DFT results

Compound & Case & Functional & Remark & Result \\
\hline
freestanding anatase (I41/amd) TiO$_2$ (001) slab with 6 cation layers & 2 by 2 cell, each surface having taken up 1 NH$_3$ for every 57 Å² & r2SCAN+rVV10 & not checked against measurements & avg. bond length (cation layer no. 1 from the surface, top/bottom avg.) 1.866 Å; avg. bond length (cation layer no. 2 from the surface, top/bottom avg.) 1.942 Å; avg. bond length (cation layer no. 3 from the surface, top/bottom avg.) 1.946 Å \\
a free-standing (001) film of 8 cation layers cut from monoclinic (P21/c) ZrO2 & in-plane lattice relaxed, with areas as cut, bare & r2SCAN+rVV10 & not checked against measurements & avg. bond length (cation layer no. 1 from the surface, top/bottom avg.) 2.060 Å; avg. bond length (cation layer no. 2 from the surface, top/bottom avg.) 2.120 Å; avg. bond length (cation layer no. 3 from the surface, top/bottom avg.) 2.127 Å; avg. bond length (cation layer no. 4 from the surface, top/bottom avg.) 2.131 Å \\
a free-standing (10-10) film of 6 cation layers cut from α (corundum, R-3c) Al2O3 & indexed on a 4.8 × 4.8 × 13.0 Å cell, bare & r2SCAN+rVV10 & not checked against measurements & avg. bond length (cation layer no. 1 from the surface, top/bottom avg.) 1.786 Å; avg. bond length (cation layer no. 2 from the surface, top/bottom avg.) 1.889 Å; avg. bond length (cation layer no. 3 from the surface, top/bottom avg.) 1.883 Å \\
vacuum-separated Hf$_{0.5}$Zr$_{0.5}$O$_2$ (101) slab containing 5 cation planes and constructed from the tetragonal structure (space group P42/nmc) & Miller indices referred to a 3.6 × 3.6 × 5.2 Å cell, alternating Hf and Zr planes, clean surface & r2SCAN+rVV10 & not checked against measurements & avg. bond length (cation layer no. 1 from the surface, top/bottom avg.) 2.159 Å; avg. bond length (cation layer no. 2 from the surface, top/bottom avg.) 2.157 Å; avg. bond length (cation layer no. 3 from the surface, top/bottom avg.) 2.157 Å \\
(210) slab in vacuum with 19 cation layers cleaved from bulk rock-salt MgO (space group Fm-3m) & before adsorption & r2SCAN+rVV10 & not checked against measurements & avg. bond length (cation layer no. 1 from the surface, top/bottom avg.) 2.033 Å; avg. bond length (cation layer no. 2 from the surface, top/bottom avg.) 2.044 Å; avg. bond length (cation layer no. 3 from the surface, top/bottom avg.) 2.093 Å; avg. bond length (cation layer no. 4 from the surface, top/bottom avg.) 2.089 Å; avg. bond length (cation layer no. 5 from the surface, top/bottom avg.) 2.102 Å; avg. bond length (cation layer no. 6 from the surface, top/bottom avg.) 2.087 Å \\
a free-standing (011) film of 8 cation layers cut from polar orthorhombic (Pca21) HfO2 & polar axis c, with 1 NH3 taken up on each face per 37 Å² cell & r2SCAN+rVV10 & not checked against measurements; it may have no barrier to the lower form; only metastable & average bond length d$_{avg}$ in cation layer 1 counted from the face on the positive side of the polarization 2.091 Å; average bond length d$_{avg}$ in cation layer 2 counted from the face on the positive side of the polarization 2.138 Å; average bond length d$_{avg}$ in cation layer 3 counted from the face on the positive side of the polarization 2.110 Å; average bond length d$_{avg}$ in cation layer 4 counted from the face on the positive side of the polarization 2.118 Å; average bond length d$_{avg}$ in cation layer 5 counted from the face on the positive side of the polarization 2.113 Å; average bond length d$_{avg}$ in cation layer 6 counted from the face on the positive side of the polarization 2.119 Å \\
(0001) slab in vacuum with 10 cation layers cleaved from bulk wurtzite AlN (space group P6_3mc) & before adsorption & r2SCAN+rVV10 & not checked against measurements & average bond length d$_{avg}$ in cation layer 1 counted from the face on the positive side of the polarization 1.879 Å; average bond length d$_{avg}$ in cation layer 2 counted from the face on the positive side of the polarization 1.885 Å; average bond length d$_{avg}$ in cation layer 3 counted from the face on the positive side of the polarization 1.882 Å; average bond length d$_{avg}$ in cation layer 4 counted from the face on the positive side of the polarization 1.882 Å; average bond length d$_{avg}$ in cation layer 5 counted from the face on the positive side of the polarization 1.882 Å; average bond length d$_{avg}$ in cation layer 6 counted from the face on the positive side of the polarization 1.882 Å \\
4-cation-layer rutile (P42/mnm) SnO$_2$(110) slab in vacuum & uncapped, biaxial strain: -2% & r2SCAN+rVV10 & not checked against measurements & avg. bond length (cation layer no. 1 from the surface, top/bottom avg.) 2.034 Å; avg. bond length (cation layer no. 2 from the surface, top/bottom avg.) 2.043 Å \\
a free-standing (11-20) film of 6 cation layers cut from α (corundum, R-3c) Ga2O3 & indexed on a 5.0 × 5.0 × 13.4 Å cell, bare & r2SCAN+rVV10 & not checked against measurements & avg. bond length (cation layer no. 1 from the surface, top/bottom avg.) 1.930 Å; avg. bond length (cation layer no. 2 from the surface, top/bottom avg.) 1.967 Å; avg. bond length (cation layer no. 3 from the surface, top/bottom avg.) 1.985 Å \\
free-standing (0001) film of 5 cation layers cut from layered hexagonal (P63/mmc) ZnO & pristine surface, indexed using lattice parameters 3.4, 3.4 and 4.4 Å & r2SCAN+rVV10 & not checked against measurements & avg. bond length (cation layer no. 1 from the surface, top/bottom avg.) 2.002 Å; avg. bond length (cation layer no. 2 from the surface, top/bottom avg.) 2.027 Å; avg. bond length (cation layer no. 3 from the surface, top/bottom avg.) 2.027 Å \\
4-cation-layer rutile (P42/mnm) GeO$_2$(110) slab in vacuum & 2 by 1 cell, each surface having taken up 5 H$_2$O for every 36 Å² & r2SCAN+rVV10 & not checked against measurements & avg. bond length (cation layer no. 1 from the surface, top/bottom avg.) 1.889 Å; avg. bond length (cation layer no. 2 from the surface, top/bottom avg.) 1.887 Å \\